{"formula": "VNbO4", "sg": "Cmmm, #65", "case": "at a pressure of 16 GPa", "xc": "DFT-PBEsol", "magnetization M [μ_B/atom]": 0.29}
{"formula": "Co2NiGe6", "sg": "P-3m1, #164", "xc": "PET-OMat-S (machine-learned potential)", "lowest optical phonon frequency at Γ (imaginary shown as negative) [cm⁻¹]": 63.95}